DFT (r2SCAN) gives Ba2MgIn [Fm-3m] a states at the Fermi level per eV per atom of its element (Ba 5d) of 0.69, a states at the Fermi level per eV per atom of its element (In 5s) of 0.038 and a states at the Fermi level per eV per atom of its element (In 5p) of 1.80.
DFT (r2SCAN) predicts that La2Pd2SiP [P-6m2] has a states at the Fermi level per eV per atom of its element (La 5d) of 0.34, a states at the Fermi level per eV per atom of its element (La 4f) of 0.054, a states at the Fermi level per eV per atom of its element (Pd 4d) of 0.23, a states at the Fermi level per eV per atom of its element (Si 3p) of 0.65 and a states at the Fermi level per eV per atom of its element (P 3p) of 0.24.
DFT (r2SCAN) predicts that NaYbP2S6 [P-1] has a states at the Fermi level per eV per atom of its element (Yb 5d) of 0.063, a states at the Fermi level per eV per atom of its element (Yb 4f) of 2.95, a states at the Fermi level per eV per atom of its element (P 3p) of 0.034 and a states at the Fermi level per eV per atom of its element (S 3p) of 0.34.
DFT (r2SCAN) gives CaAg8Zn4 [I4/mmm] a states at the Fermi level per eV per atom of its element (Ca 3d) of 0.48, a states at the Fermi level per eV per atom of its element (Ag 4d) of 0.040 and a states at the Fermi level per eV per atom of its element (Zn 3d) of 0.006.
DFT (r2SCAN) gives La2Ir4AlGe3 [P-4m2] a states at the Fermi level per eV per atom of its element (La 5d) of 0.84, a states at the Fermi level per eV per atom of its element (La 4f) of 0.11, a states at the Fermi level per eV per atom of its element (Ir 5d) of 0.51, a states at the Fermi level per eV per atom of its element (Al 3p) of 0.56, a states at the Fermi level per eV per atom of its element (Ge 4s) of 0.039 and a states at the Fermi level per eV per atom of its element (Ge 4p) of 0.45.
DFT (r2SCAN) predicts that Ba3Au4In7 [C2/m] has a states at the Fermi level per eV per atom of its element (Ba 5d) of 0.67, a states at the Fermi level per eV per atom of its element (Au 5d) of 0.086, a states at the Fermi level per eV per atom of its element (In 5s) of 0.081 and a states at the Fermi level per eV per atom of its element (In 5p) of 0.59.
DFT (r2SCAN) gives CaLa2Ni8Pt [R-3m] a states at the Fermi level per eV per atom of its element (Ca 3d) of 0.14, a states at the Fermi level per eV per atom of its element (La 5d) of 0.31, a states at the Fermi level per eV per atom of its element (La 4f) of 0.039, a states at the Fermi level per eV per atom of its element (Ni 3d) of 0.61 and a states at the Fermi level per eV per atom of its element (Pt 5d) of 0.17.
DFT (r2SCAN) gives VFe2Pd9 [P4/mmm] a states at the Fermi level per eV per atom of its element (V 3d) of 1.40, a states at the Fermi level per eV per atom of its element (Fe 3d) of 0.30 and a states at the Fermi level per eV per atom of its element (Pd 4d) of 0.46.
DFT (r2SCAN) predicts that CaCuAs2 [Pnma] has a states at the Fermi level per eV per atom of its element (Ca 3d) of 0.27, a states at the Fermi level per eV per atom of its element (Cu 3d) of 0.35, a states at the Fermi level per eV per atom of its element (As 4s) of 0.016 and a states at the Fermi level per eV per atom of its element (As 4p) of 0.63.
r²SCAN+U gives CsV2WO8 [P-3m1] a states at the Fermi level per eV per atom of its element (V 3d) of 0.24, a states at the Fermi level per eV per atom of its element (W 5d) of 0.48 and a states at the Fermi level per eV per atom of its element (O 2p) of 0.036.
DFT (r2SCAN) gives In4Ga [P4/nbm] a states at the Fermi level per eV per atom of its element (In 5s) of 0.13, a states at the Fermi level per eV per atom of its element (In 5p) of 0.37, a states at the Fermi level per eV per atom of its element (Ga 4s) of 0.081 and a states at the Fermi level per eV per atom of its element (Ga 4p) of 0.35.
DFT (r2SCAN) predicts that NiAuBi [F-43m] has a states at the Fermi level per eV per atom of its element (Ni 3d) of 0.54, a states at the Fermi level per eV per atom of its element (Au 5d) of 0.11, a states at the Fermi level per eV per atom of its element (Bi 6s) of 0.023 and a states at the Fermi level per eV per atom of its element (Bi 6p) of 0.44.
DFT (r2SCAN) gives Ca3Au9Sn2 [Immm] a states at the Fermi level per eV per atom of its element (Ca 3d) of 0.27, a states at the Fermi level per eV per atom of its element (Au 5d) of 0.069, a states at the Fermi level per eV per atom of its element (Sn 5s) of 0.071 and a states at the Fermi level per eV per atom of its element (Sn 5p) of 0.61.
r²SCAN+rVV10 gives La2MgN [Imma] a states at the Fermi level per eV per atom of its element (La 5d) of 1.15, a states at the Fermi level per eV per atom of its element (La 4f) of 0.085 and a states at the Fermi level per eV per atom of its element (N 2p) of 0.081.
DFT (r2SCAN) predicts that La2RhCuGe2 [P-6m2] has a states at the Fermi level per eV per atom of its element (La 5d) of 0.80, a states at the Fermi level per eV per atom of its element (La 4f) of 0.094, a states at the Fermi level per eV per atom of its element (Rh 4d) of 0.94, a states at the Fermi level per eV per atom of its element (Cu 3d) of 0.15, a states at the Fermi level per eV per atom of its element (Ge 4s) of 0.018 and a states at the Fermi level per eV per atom of its element (Ge 4p) of 0.81.
DFT (r2SCAN) gives MgGa2As2 [P2/m] a states at the Fermi level per eV per atom of its element (Ga 4s) of 0.013, a states at the Fermi level per eV per atom of its element (Ga 4p) of 0.030, a states at the Fermi level per eV per atom of its element (As 4s) of 0.002 and a states at the Fermi level per eV per atom of its element (As 4p) of 0.064.
DFT (r2SCAN) gives TaIr2Zn [I4/mmm] a states at the Fermi level per eV per atom of its element (Ta 5d) of 0.32, a states at the Fermi level per eV per atom of its element (Ir 5d) of 0.22 and a states at the Fermi level per eV per atom of its element (Zn 3d) of 0.009.
DFT (r2SCAN) gives Ca2Pt7AlP3 [I-4m2] a states at the Fermi level per eV per atom of its element (Ca 3d) of 0.14, a states at the Fermi level per eV per atom of its element (Pt 5d) of 0.30, a states at the Fermi level per eV per atom of its element (Al 3p) of 0.11 and a states at the Fermi level per eV per atom of its element (P 3p) of 0.30.
DFT (r2SCAN) gives TaV2Sn [P4/mmm] a states at the Fermi level per eV per atom of its element (Ta 5d) of 0.47, a states at the Fermi level per eV per atom of its element (V 3d) of 1.09, a states at the Fermi level per eV per atom of its element (Sn 5s) of 0.008 and a states at the Fermi level per eV per atom of its element (Sn 5p) of 0.082.
r²SCAN+rVV10 predicts that Y2IrTe [R3m] has a states at the Fermi level per eV per atom of its element (Y 4d) of 0.75, a states at the Fermi level per eV per atom of its element (Ir 5d) of 0.25, a states at the Fermi level per eV per atom of its element (Te 5s) of 0.030 and a states at the Fermi level per eV per atom of its element (Te 5p) of 0.14.
r²SCAN+rVV10 predicts that Au2SnBi [R3m] has a states at the Fermi level per eV per atom of its element (Au 5d) of 0.10, a states at the Fermi level per eV per atom of its element (Sn 5s) of 0.074, a states at the Fermi level per eV per atom of its element (Sn 5p) of 0.66, a states at the Fermi level per eV per atom of its element (Bi 6s) of 0.034 and a states at the Fermi level per eV per atom of its element (Bi 6p) of 0.48.
DFT (r2SCAN) gives TiPt5Al [P4/mmm] a states at the Fermi level per eV per atom of its element (Ti 3d) of 0.25, a states at the Fermi level per eV per atom of its element (Pt 5d) of 0.32 and a states at the Fermi level per eV per atom of its element (Al 3p) of 0.11.
DFT (r2SCAN) predicts that Hf4TiZn5 [P4/mmm] has a states at the Fermi level per eV per atom of its element (Hf 5d) of 0.38, a states at the Fermi level per eV per atom of its element (Ti 3d) of 0.45 and a states at the Fermi level per eV per atom of its element (Zn 3d) of 0.007.
DFT (r2SCAN) predicts that Ca3Pd4Al7 [C2/m] has a states at the Fermi level per eV per atom of its element (Ca 3d) of 0.29, a states at the Fermi level per eV per atom of its element (Pd 4d) of 0.16 and a states at the Fermi level per eV per atom of its element (Al 3p) of 0.37.
DFT (r2SCAN) gives Ca2NiB10 [Pbam] a states at the Fermi level per eV per atom of its element (Ca 3d) of 0.049, a states at the Fermi level per eV per atom of its element (Ni 3d) of 0.14 and a states at the Fermi level per eV per atom of its element (B 2p) of 0.056.
DFT (r2SCAN) gives Zr3InN [P4/mbm] a states at the Fermi level per eV per atom of its element (Zr 4d) of 0.65, a states at the Fermi level per eV per atom of its element (In 5s) of 0.016, a states at the Fermi level per eV per atom of its element (In 5p) of 0.21 and a states at the Fermi level per eV per atom of its element (N 2p) of 0.064.
DFT (r2SCAN) predicts that Sc3RhPdPtGa3 [P-6] has a states at the Fermi level per eV per atom of its element (Sc 3d) of 0.79, a states at the Fermi level per eV per atom of its element (Rh 4d) of 0.68, a states at the Fermi level per eV per atom of its element (Pd 4d) of 0.13, a states at the Fermi level per eV per atom of its element (Pt 5d) of 0.19, a states at the Fermi level per eV per atom of its element (Ga 4s) of 0.026 and a states at the Fermi level per eV per atom of its element (Ga 4p) of 0.70.
DFT (r2SCAN) gives Sr2Zn3 [Cmce] a states at the Fermi level per eV per atom of its element (Sr 4d) of 0.73 and a states at the Fermi level per eV per atom of its element (Zn 3d) of 0.006.
DFT (r2SCAN) predicts that Ca2MgAu2 [C2/m] has a states at the Fermi level per eV per atom of its element (Ca 3d) of 0.47 and a states at the Fermi level per eV per atom of its element (Au 5d) of 0.040.
DFT (r2SCAN) gives Ti5Ta2Al2 [C2/m] a states at the Fermi level per eV per atom of its element (Ti 3d) of 0.83, a states at the Fermi level per eV per atom of its element (Ta 5d) of 0.59 and a states at the Fermi level per eV per atom of its element (Al 3p) of 0.30.
DFT (r2SCAN) predicts that Ti4PtZn3 [Pmma] has a states at the Fermi level per eV per atom of its element (Ti 3d) of 0.91, a states at the Fermi level per eV per atom of its element (Pt 5d) of 0.31 and a states at the Fermi level per eV per atom of its element (Zn 3d) of 0.017.
DFT (r2SCAN) gives Nb3PTe3 [P63/m] a states at the Fermi level per eV per atom of its element (Nb 4d) of 0.71, a states at the Fermi level per eV per atom of its element (P 3p) of 0.074, a states at the Fermi level per eV per atom of its element (Te 5s) of 0.006 and a states at the Fermi level per eV per atom of its element (Te 5p) of 0.14.